First-principles data

Cl added to a Si dangling bond backed by two C and one N, near the interface between nitrided SiO2 and the (11-20) face of 4H-SiC, 0.7 Å on the 4H-SiC side of interface 2 by HISS (remark: one site in one model; the site was built around H, so may be tight; a lower structure may be missing; not checked against measurements) => binding energy Eb referenced to an isolated Cl atom, positive for a bound state, with the defect charge unchanged at 0 3.97 eV, binding energy of Cl relative to the gas-phase atom (Fermi energy at the valence-band maximum of 4H-SiC, positive if favourable) 2.32 eV, binding energy relative to an isolated Cl atom with the Fermi level at midgap of 4H-SiC (positive = bound) 3.97 eV, BE w.r.t. free Cl atom (positive = bound, EF at 4H-SiC CB edge) 3.53 eV